Simulation summary

Sn6Ni2Co2Y in Fmm2 / DFT-r2SCAN / formation energy per atom -0.20 eV atom⁻¹